DFT results

| compound | space group | method | surface energy γ [J m-2] |
|---|---|---|---|
| ordered Ba₀.₅Ca₀.₅TiO₃(010) slab | No. 38 | r²SCAN | 1.0 |